Q: What does DSH+SOC give for Cd₄ZnS₂Se₃ (space group R3m)?
A: The calculated smallest direct gap is 1.833 eV.

Task: estimate the hybrid DFT (HSE06) result for MgAl2O4 (space group Imma).
Answer: calculated smallest direct gap 6.640 eV

Task: estimate the DFT (r2SCAN) result for InAg₂AlO₄ (space group P3̄m1).
Answer: calculated smallest direct gap 1.988 eV

Q: What does DFT (LDA) give for SnBr₂ (space group C2/m) (pressurized to 2 GPa)?
A: The calculated smallest direct gap is 1.696 eV.
Experiment gives SnBr2 (Pnma) at ambient pressure a band gap of 3.4 eV.

Q: What does hybrid DFT (HSE06) give for zircon-type LuAsO₄ (pressurized to 6 GPa)?
A: The calculated smallest direct gap is 6.218 eV.

Q: What does AM05 give for BeZnGe2P2As2 (space group P1)?
A: The calculated smallest direct gap is 1.197 eV.

Task: estimate the B3PW91 result for In₂Si₂S₃O₃ (space group P1) (+2% strain along the [001] axis, no transverse cell relaxation).
Answer: calculated smallest direct gap 3.260 eV

Task: estimate the HLE17 result for CsKCd2SPo2 (space group Cm) (+3.6% biaxial strain in the (001) plane).
Answer: calculated smallest direct gap 1.603 eV

Q: What does GW (G0W0 from r²SCAN) give for VBaSbO₆ (space group P312)?
A: The calculated smallest direct gap is 3.372 eV.

Task: estimate the DD-r²SCANH result for Al₄InAs₄Sb (space group Imm2).
Answer: calculated smallest direct gap 1.822 eV

Q: What does HSE06+D3 give for Al2SeSI2 (space group P-1)?
A: The calculated smallest direct gap is 2.792 eV.

Task: estimate the DFT (r2SCAN) result for half-Heusler IrTiAs (pressurized to 2 GPa).
Answer: calculated smallest direct gap 1.216 eV

Q: What does r²SCAN+D3(BJ) give for chalcopyrite MgSiP₂ (space group I4̄2d)?
A: The calculated smallest direct gap is 1.617 eV.
Measurements on MgSiP2 (I-42d) find a band gap of 2.03 eV (chalcopyrite).

Q: What does optB88-vdW give for ZnMg₃O₄ (space group P4/nmm) (ε_biax = -0.75% in the (001) plane)?
A: The calculated smallest direct gap is 3.725 eV.

Q: What does HISS+SOC give for RbNaHgF6 (space group P312) (on the lattice of CsNaHgF6) (remark: doubtful)?
A: The calculated smallest direct gap is 1.493 eV.

Q: What does hybrid DFT (HSE06) give for GaMg₂PN₄ (space group Pmn2₁) (ε_biax = +1.6% in the (001) plane)?
A: The calculated smallest direct gap is 3.846 eV.

Q: What does hybrid DFT (HSE06) give for RbIBr2 (space group R-3m) (on the lattice of KIBr2)?
A: The calculated smallest direct gap is 3.151 eV.

Task: estimate the M06-2X result for ScOCl (space group Pmmn).
Answer: calculated smallest direct gap 8.895 eV

Q: What does DFT (r2SCAN) give for Al5As4Sb (space group R3m) (on the lattice of Ga5As4Sb)?
A: The calculated smallest direct gap is 1.342 eV.

Q: What does hybrid DFT (HSE06) give for Ga₅ScN₆ (space group P4̄m2) (at the lattice parameters of ScAl₅N₆)?
A: The calculated smallest direct gap is 3.648 eV.

Task: estimate the DFT (r2SCAN) result for CsRb2InI6 (space group R3) (on the lattice of CsRb2YI6).
Answer: calculated smallest direct gap 2.316 eV

Q: What does rev-vdW-DF2 give for LaK₂RbCl₆ (space group R3) (uniaxial strain ∥ [0001]: +3%)?
A: The calculated smallest direct gap is 4.633 eV.

Task: estimate the SCAN+rVV10 result for Mg₂PN₃ (space group Cmc2₁) (+1% strain along the [001] axis, no transverse cell relaxation).
Answer: calculated smallest direct gap 5.005 eV

Task: estimate the DD-RSH-CAM result for SrO₂ (space group C2/c) (ε_biax = -2.25% in the (001) plane).
Answer: calculated smallest direct gap 7.740 eV

Q: What does PBEsol+D4 give for MgKRbH₄ (space group I4mm) (pressurized to 15 GPa)?
A: The calculated smallest direct gap is 3.568 eV.

Q: What does DFT (LDA) give for magnesite (MgCO₃) (ε_biax = +1.5% in the (0001) plane)?
A: The calculated smallest direct gap is 5.649 eV.

Task: estimate the hybrid DFT (HSE06) result for Sc₂O₃ (space group P6₃/mmc).
Answer: calculated smallest direct gap 4.899 eV
In the lab, Sc2O3 (Ia-3) shows a band gap of 5.9 eV (single crystal).

Task: estimate the SCAN0 result for MgSe₂ (space group Pnnm).
Answer: calculated smallest direct gap 3.176 eV

Task: estimate the DD-r²SCANH result for ScGaAl2N4 (space group P2/m).
Answer: calculated smallest direct gap 3.280 eV

Task: estimate the DD-r²SCANH result for CoI3 (space group R-3) (at 6 GPa).
Answer: calculated smallest direct gap 1.387 eV

Q: What does hybrid DFT (HSE06) give for Mg₂Cd₂SeTe₃ (space group R3m)?
A: The calculated smallest direct gap is 1.924 eV.

Task: estimate the hybrid DFT (HSE06) result for NaGeCl3 (space group R3c).
Answer: calculated smallest direct gap 4.818 eV